DFT results

Al(N(CH3)2)3(ads) + CuI(ads) → Al(N(CH3)2)3I(ads) + Cu(ads) on θ-CuAl2(101) with mixed Al/Cu termination by harmonic transition-state theory on r²SCAN+rVV10//rev-vdW-DF2 (remark: the same calculation in rev-vdW-DF2 missed its lab check on barriers; the path may rise further; only an estimate, as no saddle converged) => log10 k_fwd (s⁻¹ per site, unit coverages) at 200 °C -3.9, log10 k_fwd (s⁻¹ per site, unit coverages) at 300 °C -1.2, log10 k_fwd (s⁻¹ per site, unit coverages) at 400 °C 0.6, log₁₀(k_−1/s⁻¹), reverse step, per site with θ = 1 for each reacting adsorbate, T = 300 °C 4.3
GaAs, defect pair of gallium-site tin and an arsenic-on-gallium antisite defect (Sn(Ga)–As(Ga)), charge 0, spin 1/2, about Cs symmetry, nucleus: As with 3 Ga at 2.43 to 2.45 Å and 1 As at 2.51 Å, 2.51 Å from the atom with the most spin, mean of 2 alike by DD-PBE0 on HSE06 geometries => arsenic-75 quadrupolar coupling constant CQ 49.3 MHz, Voronoi spin population of the atom 0.089 electrons
SiH3Cl* → SiH3* + Cl* on a CoSi(100) slab (Co/Si-terminated) with a preadsorbed EtCp coverage of 1.9 nm⁻², slab area 1.56 × 10⁻¹⁴ cm² per cell by harmonic transition-state theory on rev-vdW-DF2 (remark: this method missed its lab check on clean surfaces' barriers; it may split as it lands) => log10(kf/s⁻¹) at 200 °C 9.2, log10(kf/s⁻¹) at 300 °C 9.8, log10(kf/s⁻¹) at 400 °C 10.3
Ta in Im-3m, No. 229, Fe_Ta at the 1/2⟨111⟩ screw dislocation, 1/2⟨111⟩ dislocation, line along ⟨111⟩, one defect every 8.5 Å along the dislocation by PBEsol => shortest bond length of Fe at the dislocation core 2.59 Å, net charge of Fe at the dislocation core from Löwdin population analysis 0.36 e, separation between the most favourable binding site and the centre of the dislocation core 3.0 Å, percentage excess in Voronoi volume at its preferred site in the pristine core 0.6 %